According to DFT (r2SCAN), ZrGeSiO6 [P2] has a calculated direct gap E_g,dir of 5.053 eV.
At the SCAN level, Au2PdSn [Fm-3m] shows a density of states N(E) averaged over approximately E_F ± 0.2 eV of 0.410 states/eV per atom and an avg. Fermi velocity v_F of 8.734 10⁵ m/s.